Computed values

| Formula | Space group | Theory | Energy of mixing from Au2CdSiSe4 and Au2ZnSiSe4 in the Pmn21 structure [meV/atom] |
|---|---|---|---|
| CdZnAu4Si2Se8 | Pm | HSE06 | 1.686 |